First-principles data

InGaSe2 [P3m1], sheet, 4 layers by r2SCAN+D3(BJ) (remark: doubtful) => electron affinity χ 4.99 eV
rock-salt ZnO [Fm-3m], (001) surface, 12.8 Å film by PBE+D3(BJ) => electron affinity χ 4.25 eV [measured: ZnO (P63mc): electron affinity 4.35 eV (approximate)]